Task: estimate the rev-vdW-DF2 result for the GeCl2 adsorption complex on clean Cu(111) (1.14 intact molecules per nm²) (remark: at best metastable, as a reacted form is lower in r2SCAN+rVV10).
Answer: shortest bond from adsorbate Ge to surface Cu 2.43 angstrom